Simulation summary

Task: estimate the GGA-PBEsol result for orthorhombic Al<sub>2</sub>Ca<sub>4</sub>Cu<sub>5</sub>Zn in #38.
Answer: formation energy -0.21 eV/atom

Task: estimate the MACE-MPA-0 (machine-learned potential) result for YbCoNiSi2 in F222.
Answer: volume 15.0 Å³/atom

Task: estimate the TASK result for substitutional molybdenum (Mo<sub>Ge</sub>) in trigonal Ge in #164 (substitution level 1/36).
Answer: net spin moment of the cell 2 μB and largest spin moment on one atom 1.940 μB

Task: estimate the HSE result for the (110) surface of LaInOSe2 in Aem2 (5.3 Å film).
Answer: electron affinity 3.07 eV